NH$_2$/H-terminated Si(100)-(2×1) (one of each per dimer, all NH$_2$ on the same side of the dimer row), band of the Si-N stretch of NH bonded to Hf and Si (one mode per cell) at the reacting site after the step N-H* + HfCl4 → N-HfCl3* + HCl, computational cell 1.2 nm² in area
functional: rev-vdW-DF2
remark: not checked against measurements; the product may have lower forms
IR intensity per cell with the field normal to the surface: 57 km/mol

(101) surface of α-cristobalite SiO$_2$ with 4.9 NH$_2$ groups per nm², band of the wag of NH2 bonded to Hf and Si (the lower in wavenumber of 2 such; one mode per cell) at the reacting site after the step N-H* + HfCl4 → N-HfCl3* + HCl, computational cell 1.6 nm² in area
functional: HSE06-D3(BJ)
remark: not checked against measurements; one of several forms of this termination; the product may have lower forms
IR intensity per cell with the field normal to the surface: 9.5 km/mol